crystal; symmetry; case; method; remark; result
Sr2CaCu3O6; C2/m; -; rev-vdW-DF2; doubtful: it includes the strain energy of another functional's geometry; formation energy -1.94 eV per atom
ditin trioxide; R-3; -; MVS; -; median optical excitation energy 6.452 eV
Hf2WTiO8; C2; neutral Hf vacancy defect (Vac(Hf)), 36-atom cell, from the pure elements; r²SCAN+D3(BJ); doubtful: it includes the strain energy of another functional's geometry; defect formation energy 3.97 eV
GaS; R-3m; V substituting for S, 25% V; HSE06+D3(BJ); doubtful: the moment doesn't fit the electron count, so bands are partly filled on this k-mesh; "calculated E_LUMO − E_HOMO 0.000 eV; M_tot per cell 1.16 μB; largest local spin magnetic moment μ_spin 1.737 μB"
MnAgZn; P4/nmm; (110) surface, 7.9 Å film; DFT-HSE06; doubtful: it includes the strain energy of another functional's geometry; surface energy 1.48 J m⁻²
wurtz-kesterite Li2ZnGeSe4; -; Ni-on-Li substitution (Ni(Li)) (site 1 of 2), 1 in 8; r²SCAN+rVV10; -; energy of substitution 2.54 eV
Fe5Ni; C2/m; -; MACE-MPA-0 (machine-learned potential); "not the ground state; without LO-TO splitting"; highest-frequency Γ mode without LO–TO splitting 198 cm^-1
TiGeO4; C2/m; (100) surface, 14.0 Å film; DFT-r2SCAN; -; calculated Eg^dir 2.639 eV
Hf5TiSi4; P4/m; -; SOGGA; -; formation energy -0.92 eV per atom
LaYP2; R-3m; neutral Y vacancy, 28-atom cell; DFT-r2SCAN; -; DOS within ~0.4 eV of EF 0.444 states/eV per atom
MnCo2Al; Fm-3m; Cu substituting for Co, 1 in 16; PBEsol+DMFT; -; "largest long-lived d-shell local moment in the paramagnetic state 3.234 μB; max. instantaneous d moment 3.455 μB"
La2SnO; -; (001)-oriented slab, about 9 Å thick (on the ordered crystal's own axes), with Pr for the outermost La; DFT-PBEsol; -; vacuum work function 3.35 eV